tetragonal CdMgO₂ (space group No. 122) was studied in PBEsol, where its calculated energy band gap equals 1.1 eV.

Within WC, monoclinic Al₂InScN₄ (space group No. 10) (under 2 GPa) is found to have a calculated energy band gap of 1.8 eV.

Within HSE12s, orthorhombic Al₄PtNi₃ (space group No. 47) is found to have a calculated energy band gap of 0.0 eV.

Within HISS, C15 Cr₂Nb (space group No. 227) (biaxially strained by +0.5% in the (001) plane) is found to have a calculated energy band gap of 0.0 eV.